According to HSE06-D3(BJ)//r2SCAN+rVV10, the reaction [C2H6N]* + Ru(tmm)(CO)3 → [C2H6N]Ru(tmm)(CO)2* + CO (Ru(tmm)(CO)3 = tricarbonyl(trimethylenemethane)ruthenium) at a full inhibitor layer of (dimethylamino)trimethylsilane (bound by SiMe3(NMe2) → SiC3H9* + C2H6N*; 0.8 per nm²) on adsorbate-free amorphous HfO2 (in-plane cell area 1.19 nm²) (remark: not checked against measurements; an unconfirmed saddle; one patch of a glass that a learned potential made) has a ΔETS (vs. separated reactants) of 1.21 eV and an Ea from the adsorbed state of 2.33 eV.
According to transition-state theory on r2SCAN+rVV10, the reaction CoCp(CO)2 → Co(C5H5)(CO)* + CO* (CoCp(CO)2 = dicarbonyl(cyclopentadienyl)cobalt) on clean cobalt (0001) surface (surface cell area 0.84 nm², p = 10 Pa) (remark: this method missed its lab check on sticking probabilities; with estimated vibrations) has an activation energy for reaction out of the adsorbed state from the Arrhenius equation at 250 °C of 0.19 eV, a log₁₀ of the Arrhenius prefactor for the surface reaction starting from the adsorbed state, in s⁻¹, at 250 °C of 13.3, a log10 k_fwd (k_fwd in s⁻¹, adsorbed reactant) at 250 °C of 11.4, a log10 of the rate constant of the reverse reaction in s⁻¹ at 250 °C of 5.9 and a log10 of the reactive sticking probability at 250 °C of 0.0.
According to r2SCAN+rVV10, MoO2Cl2 adsorbed on a full inhibitor layer of acetic acid (bound by AcOH + OH* → C2H3O2* + H2O; 4.1 per nm²), less one molecule per cell, on amorphous MoO3 surface bearing 4.1 OH groups per square nanometer, a model of the native oxide on Mo metal (in-plane cell area 1.46 nm²) (remark: not checked against measurements; a structure isn't fully relaxed; one patch of a glass that a learned potential made; the reference layer relaxed to a lower form) has an adsorption energy of the intact molecule, negative when bound of -0.66 eV.
At the transition-state theory on rev-vdW-DF2//r2SCAN+rVV10 level, Mo(CO)6 adsorbed on a full inhibitor layer of (dimethylamino)dimethyl(octyl)silane (bound by SiMe2(nOct)(NMe2) → SiC12H28N* + ½ H2; 1.1 per nm²) on bare TiN(100) (1.78 nm² cell) (remark: not checked against measurements; with estimated vibrations) shows an Arrhenius Ea for molecular desorption at 250 °C of 0.72 eV, a log10 k_des (k_des in s⁻¹) for desorption of the intact molecule at 150 °C of 10.3, a log10 k_des (k_des in s⁻¹) for desorption of the intact molecule at 250 °C of 11.9 and a log10 k_des (k_des in s⁻¹) for desorption of the intact molecule at 350 °C of 13.0.
According to rev-vdW-DF2//r2SCAN+rVV10, tetrakis(dimethylamido)hafnium adsorbed on a full inhibitor layer of (dimethylamino)trimethylsilane (bound by SiMe3(NMe2) → SiC5H14N* + ½ H2; 2.0 per nm²), less one molecule per cell, on clean rhodium (111) surface (in-plane cell area 0.99 nm²) (remark: not checked against measurements; its electronic state is in doubt; r2SCAN+rVV10's magnetism here may be an artefact) has an adsorption energy of the intact molecule, negative when bound of -1.01 eV.
According to optB88-vdW//r2SCAN+rVV10, the reaction C4H10N* + H2 → BuNH2 + H* at a full inhibitor layer of butylamine (bound by BuNH2 → C4H10N* + ½ H2; 6.1 per nm²) on bare W(110) (1.48 nm² cell) (remark: r2SCAN+rVV10 missed its lab check on layers' densities and losses) has a ΔE_rxn (separated reactants → adsorbed products) of 0.35 eV, a reaction energy from the separated reactants to the separated products of 0.68 eV and a reaction energy for desorption of the gaseous product of 0.33 eV.
According to transition-state theory on optB88-vdW//r2SCAN+rVV10, the reaction HfCp2Me2 → HfC11H13* + CH3* (HfCp2Me2 = bis(cyclopentadienyl)dimethylhafnium) at a full inhibitor layer of pyridine (bound by pyridine → C5H4N* + ½ H2; 4.7 per nm²) on bare Cu(111) (1.48 nm² cell, gas at 10 Pa) (remark: not checked against measurements; a structure isn't fully relaxed; a surface atom is drawn up, over an unknown barrier; from a constrained structure, not a true saddle; the inhibitors move aside, over an unknown barrier; with estimated vibrations) has an activation energy for reaction out of the adsorbed state from the Arrhenius equation at 250 °C of 4.77 eV, a log10 k_fwd (k_fwd in s⁻¹, adsorbed reactant) at 250 °C of -34.0 and a log10 of the reactive sticking probability at 250 °C of -45.4.
At the transition-state theory on optB88-vdW//r2SCAN+rVV10 level, the reaction C2H3O2* + N2H4 → AcOH + NHNH2* at a full inhibitor layer of acetic acid (bound by AcOH + OH* → C2H3O2* + H2O; 0.7 per nm²) on methylated amorphous SiO2 with 2.8 Si-CH3/nm² and 1.4 OH/nm² (model of SiOCH) (surface cell area 1.45 nm², p = 10 Pa) (remark: r2SCAN+rVV10 missed its lab check on layers' densities and losses; a higher saddle may lie on the way; one patch of a glass that a learned potential made; the slab may have a lower form) shows a log10 of the site-normalized net reaction rate in s⁻¹ at 150 °C, with competing channels neglected of -2.3, a log10 of the site-normalized net reaction rate in s⁻¹ at 250 °C, with competing channels neglected of -1.9, a log10 of the site-normalized net reaction rate in s⁻¹ at 350 °C, with competing channels neglected of -1.6 and a log10 of the site-normalized net reaction rate in s⁻¹ at 450 °C, with competing channels neglected of -1.4.
At the r2SCAN+rVV10 level, tetrakis(dimethylamido)hafnium adsorbed on a full inhibitor layer of ethanol (bound by EtOH + OH* → C2H5O* + H2O; 5.7 per nm²), less one molecule per cell, on wurtzite-structure (B4) CoO(0001) with 5.7 bridging OH per nm², standing in for the native oxide of cobalt (in-plane cell area 1.40 nm²) shows a minimum Hf(molecule)–H(inhibitor) distance of 3.26 angstrom, a vertical distance of the precursor's Hf above the undisturbed layer's highest heavy atom of 3.3 angstrom and a net Bader charge of the adsorbed molecule of 0.01 e.
According to optB88-vdW//r2SCAN+rVV10, the reaction Hf(NMe2)4 → C8H23HfN4* + H* (by C-H scission; Hf(NMe2)4 = tetrakis(dimethylamido)hafnium) at a full inhibitor layer of aniline (bound by aniline → C6H6N* + ½ H2; 3.3 per nm²), less one molecule per cell, on bare Ru(10-10) (0.92 nm² cell) (remark: not checked against measurements; its electronic state is in doubt; r2SCAN+rVV10's magnetism here may be an artefact) has a ΔETS (vs. separated reactants) of -0.55 eV, a TS energy on the inhibited surface relative to that on the uninhibited surface, each at its best site of 3.26 eV and a ΔE_rxn (separated reactants → adsorbed products) of -1.17 eV.
According to transition-state theory on r2SCAN+rVV10 (no better than guessing on published processes), the initial uptake of Si3H8 with no inhibitor on bare Si0.5Ge0.5(100), with buckled dimers (p(2×2)) versus amorphous SiO2 with 4.1 OH per nm² (precursor at 10 Pa) (remark: this method missed its lab check on sticking probabilities; first steps on ideal surfaces, not a film's selectivity; one patch of a glass that a learned potential made; the limits are for a further step that takes 1 s or no time; the slab has a lower form; this approach missed its lab check on selectivity) has a log10[r_uptake(bare SiGe)/r_uptake(SiO2)] at 600 °C (lower bound) of 6.4 and an upper bound on the difference in log10 uptake rate at 600 °C (bare SiGe minus SiO2) of 8.4.
At the transition-state theory on HSE06-D3(BJ)//r2SCAN+rVV10 level, tetrakis(dimethylamido)hafnium adsorbed on a full inhibitor layer of benzoic acid (bound by PhCOOH + NH2* → C7H5O2* + NH3; 4.3 per nm²), less one molecule per cell, on amorphous Si3N4 with 4.3×10¹⁴ cm⁻² NH2 and 4.3×10¹⁴ cm⁻² NH (in-plane cell area 1.16 nm²) (remark: not checked against measurements; one patch of a glass that a learned potential made; the slab has a lower form; with estimated vibrations) shows a log10 k_des (k_des in s⁻¹) for desorption of the intact molecule at 150 °C of 10.6 and a log10 k_des (k_des in s⁻¹) for desorption of the intact molecule at 250 °C of 12.2.